Calculated properties

Q: What does r2SCAN meta-GGA give for a Li$_{Cu}$ center in cubic Ir$_7$Cu (No. 225) (substituted fraction x = 1/4)?
A: The energy of substitution is -1.29 eV.

Q: What does WC give for BaAl2Ge2 (Fmmm)?
A: The density of states within about 0.4 eV of the Fermi energy is 0.241 states/eV per atom.